DFT results

Calculations on the reaction CH3CH2C(O)CHCHCHC* → CH3CH2C(O)CHCCHC* + H* on Ru(0001) with optB88-vdW//rev-vdW-DF2 (remark: not checked against measurements) yield a ΔE_rxn (species adsorbed separately) of -0.23 eV. Calculations on the dissociation of adsorbed MoOI4 into adsorbed MoOI3 and I on Mo(321) with rev-vdW-DF2 (remark: this method puts whole depositions too far uphill; a pose with a barely broken bond is lower) yield a ΔE_rxn (species adsorbed separately) of -1.46 eV.